1. KCaI3 in P4/mbm: PW91 bulk modulus 16 GPa
2. Ba2ZnTeO6 in Fm-3m, -2% biaxial strain in the (001) plane: PBEsol density 7.037 g/cm³, mean distance to the nearest neighbour 2.131 Å, shortest distance from O to its first shell of neighbours 1.942 Å, longest distance from O to its first shell of neighbours 2.230 Å, strain normal to the (001) plane 2.625 %
3. GaAsSe2Te, sheet, on the lattice of ScAsSe2Te: PBEsol (remark: doubtful) ionization energy 5.6 eV
4. Al2AsP in P-4m2, +3% uniaxial strain along [001]: LDA lowest optical phonon at the zone centre (negative if imaginary) 117.4 cm⁻¹, mean electronic relative permittivity 9.013